DFT results

## 3C-silicon carbide, In on the Si site, charge -1, defect conc. 1E20 cm-3, w/o free-carrier scattering
PBEsol (partly with r2SCAN force constants) + T-matrix and Boltzmann transport results
remark: the same calculation in r2SCAN missed its lab check on dopants that give free carriers; the defect's scattering is probably a little low; may not be converged in the phonon mesh; from a small supercell, whose images affect the defect strongly
lattice thermal conductivity at 300 K (with only the defect's force-constant change): 341 W/(m K)